Calculated properties

Compound & Space group & System & Functional & Remark & Result \\
\hline
amorphous Ga-Zn oxide (Ga:Zn = 2:1) & - & Zn atom (bonded to 5 O; 3.75 Å from the defect) at an O vacancy (charge 0; the missing O was bonded to 3 Ga; nearest metals Ga at 1.6 Å, Ga at 1.7 Å, Ga at 2.4 Å, Ga at 2.8 Å and Zn at 3.1 Å) & r2SCAN meta-GGA & not checked against measurements; a learned potential made the glass; includes a lasting rearrangement of the glass; with the core hole its sign may differ & Zn 1s BE shift (initial state only) vs. mean Zn BE of the defect-free film -0.20 eV; initial-state Zn 1s core-level binding energy shift relative to the same atom in the defect-free structure -0.02 eV \\
an adlayer of CHC on Si-terminated Mo3Si(110) & - & 1.35 nm² cell & RPBE//rev-vdW-DF2 & not checked against measurements; the surface itself rearranges & adlayer formation energy per adsorbate at 7.4/nm², with gaseous CH4 and H2 as reference states 3.70 eV; adlayer formation energy per adsorbate at 8.1/nm², with gaseous CH4 and H2 as reference states 3.82 eV; adlayer formation energy per adsorbate at 8.9/nm², with gaseous CH4 and H2 as reference states 3.94 eV; adlayer formation energy per adsorbate at 11.8/nm², with gaseous CH4 and H2 as reference states 4.17 eV \\
an interstitial O2 molecule in amorphous In-Ga-Zn oxide (In:Ga:Zn = 2:1:3) & - & at a site beside a void where it rests at charge 0 as a triplet O2 molecule, with O bonded to Zn at 2.32 Å, and O bonded to Zn at 2.35 Å, Fermi level at the conduction band minimum, against O2 gas & HISS & a learned potential made the glass; not checked against measurements, and a related check on crystals missed; without dispersion; one site in one model & energy required to form the defect in charge state -1 0.57 eV; energy required to form the defect in charge state -2 -0.73 eV \\
the gas-phase dissociative electron attachment e⁻ + BHBr → BBr + H⁻ & - & - & PBE0-D3(BJ)//ωB97X-D3(BJ) & not checked against measurements & thermochemical threshold E_th(0 K) 2.36 eV \\
non-crystalline InGaZnO4 & - & O atom (bonded to 3 In and 1 Zn; 2.75 Å from the defect) at interstitial H (charge -1; as H on metal; nearest metals Zn at 1.8 Å, Ga at 1.8 Å, In at 2.1 Å, In at 2.7 Å and Zn at 3.1 Å) & r2SCAN meta-GGA & not checked against measurements; a learned potential made the glass; usually not the lowest form at this charge; without the cell's charged background, about 0.2 eV higher per unit of positive charge; with the core hole its sign may differ & O 1s BE shift (initial state only) vs. mean O BE of the defect-free film 0.13 eV; initial-state O 1s core-level binding energy shift relative to the same atom in the defect-free structure -0.13 eV \\
the reaction AlClI3* → AlClI2* + I* on Al/Ni-terminated NiAl(110) & - & - & rev-vdW-DF2 & this method puts whole depositions too far uphill; an adsorbate has partly split; a pose with a barely broken bond is lower & surface reaction energy ΔE, each adsorbate in its own cell -0.06 eV \\
gaseous MoOFCl & - & name: chlorofluorooxomolybdenum & r2SCAN-D4//ωB97X-D3(BJ) & not checked against measurements & VIE 9.48 eV; adiabatic IP 9.15 eV; vertical electron affinity (VEA) 1.61 eV; adiabatic electron affinity 1.72 eV; vertical electron detachment energy of the anion 1.78 eV \\
an isolated pair of neutral Zr and Ru atoms & - & lowest electronic state found, head-on collision, by centre-of-mass energy & scalar-relativistic Hartree-Fock & not checked against measurements & r_min(E = 1000 eV) 0.671 Å; r_min(E = 3000 eV) 0.4756 Å \\
oxidative addition (OA) of gaseous SiH2Cl2 to gaseous Ir(acac)(CO)2 giving gaseous Ir(SiH2Cl)(acac)Cl(CO)2 & - & acac: acetylacetonate & PW6B95-D3(BJ)//ωB97X-D3(BJ) & the same calculation in ωB97M-V missed its lab check on transition metals' reaction enthalpies & enthalpy of reaction at 298 K 6.7 kJ mol⁻¹ \\
the aqueous half-reaction [WO2(OH)2(H2O)2] + e⁻ ⇌ [WO(OH)4(H2O)]⁻ & - & - & ωB97M-V/SMD//B3LYP-D4 with no outer waters and a literature proton hydration energy & this method missed its lab check; the method's mean absolute error on like measurements is 0.49 V & E° vs SHE -0.61 V \\
Si(001)-2×1 with all other surface sites capped by H & - & band of the Si-H stretch of SiH bonded to Cl and two Si (one mode per cell) at the reacting site before the step Cl* + H* → HCl(g) (with both atoms from the first of two neighbouring top atoms that aren't dimerised (SiH-Cl and GeH-H); each site atom also has an outer H), 2.4 nm² supercell & r2SCAN+rVV10 & not checked against measurements; this method's intensities are noisy on Si and Ge, and weak ones by twofold or more & integrated IR absorption intensity per cell, polarised along the surface normal 0.0 km/mol \\
shorted SrRuO3(001)/BaTiO3(001)/SrRuO3(001) MFM stack (tetragonal P4mm ferroelectric, SrO electrode termination) & - & 17 cation planes thick, ending in TiO2, cubic perovskite SrRuO3 strained to fit the film, abrupt single-domain model, with Zr in place of all the outermost cations at its top interface, polarized away from the top interface, planes counted from the interface that the polarization points away from & r2SCAN+rVV10 & not checked against measurements & Bader charge averaged over the cations in cation plane 7 2.30 e; Bader charge averaged over the cations in cation plane 8 1.56 e; Bader charge averaged over the cations in cation plane 9 2.30 e; Bader charge averaged over the cations in cation plane 10 1.56 e; Bader charge averaged over the cations in cation plane 11 2.30 e; Bader charge averaged over the cations in cation plane 12 1.56 e \\
gas-phase reaction In(NHMe)3 → InH(NHMe)2 + HN=CH2 & - & - & transition-state theory on r2SCAN-D4//PBE0-D3(BJ) & not checked against measurements & log10 k_uni (s⁻¹) in the high-pressure limit at 200 °C -3.6; log10 k_uni (s⁻¹) in the high-pressure limit at 300 °C -0.7; log10 k_uni (s⁻¹) in the high-pressure limit at 400 °C 1.4 \\
Sn-doped t-HfO2 (P42/nmc) with 3.12% cation substitution and 1.56% of O sites vacant, the vacancies left uncompensated & - & stress-free, Hf31SnO63 SQS supercell, one configuration & GGA-PBEsol & not checked against measurements & theoretical energy gap (counting any defect levels) 3.18 eV \\
zinc-blende AlP & F-43m & phosphorus-site fluorine (FP) & DD-RSH-CAM & a further charge may be stable & maximum stable charge state, q_max 2 e; q_min (lowest stable charge state) 0.00 e \\
gaseous tert-butanethiol (tBuSH) & - & C atom (bonded to 3 C and S), molecule in vacuo & r2SCAN on r2SCAN+rVV10 geometries & - & ground-state QTAIM charge of C -0.01 e; atoms-in-molecules (AIM) charge on C with the core vacancy present and its charge counted -0.99 e \\